We ran r²SCAN on Ge$_{3}$As$_{2}$P (C2/m) and found that its static dielectric constant for point-charge screening is 10.9.
We ran r²SCAN on Sr7MgMn4Fe4O24 (R3m) and found that its mean atomic volume is 11.0 A^3/atom.